[GGA-PBEsol] Pt2NiCu3 (C2/m): Debye temperature Θ_D from the average sound velocity = 344.5 K
[r²SCAN] GaB3N3As (P3m1): Debye temperature Θ_D from the average sound velocity = 735.5 K
[GGA-PBEsol] Ni4S (P-421c): Debye temperature Θ_D from the average sound velocity = 447.6 K
[HSE06] CsNa2Cl3 (P-3m1): Debye temperature Θ_D from the average sound velocity = 209.7 K
[GGA-PBEsol] Li3AgY4Se8 (P-3m1): Debye temperature Θ_D from the average sound velocity = 267.8 K
[GGA-PBEsol] KBrI6 (R-3m): Debye temperature Θ_D from the average sound velocity = 96.44 K
[GGA-PBEsol] Cd3Hg2ZnS6 (P3m1): Debye temperature Θ_D from the average sound velocity = 205.4 K
[HSE06] CsKGe2H6 (Pm), on the lattice of RbKGe2H6: Debye temperature Θ_D from the average sound velocity = 193.2 K
[SevenNet-0 (machine-learned potential)] GaAlBAs3 (Cm): Debye temperature Θ_D from the average sound velocity = 316.5 K
[PET-OMAD-S (machine-learned potential)] BaZnIn (P-6m2): Debye temperature Θ_D from the average sound velocity = 172.1 K
[MACE-MPA-0 (machine-learned potential)] KLaTi2O6 (Fm-3m): Debye temperature Θ_D from the average sound velocity = 657.2 K
[GGA-PBEsol] MgScAg2 (P4/mmm): Debye temperature Θ_D from the average sound velocity = 276.0 K
[PET-MAD-S 1.6 (machine-learned potential)] InGaAl8As4P6 (Pm): Debye temperature Θ_D from the average sound velocity = 418.4 K
[GGA-PBEsol] MoZrW2C4 (P2/m): Debye temperature Θ_D from the average sound velocity = 618.5 K
[HSE06] CsGdSeS (P2/m): Debye temperature Θ_D from the average sound velocity = 220.4 K
[GGA-PBEsol] TaCoGa2 (Cmcm): Debye temperature Θ_D from the average sound velocity = 341.3 K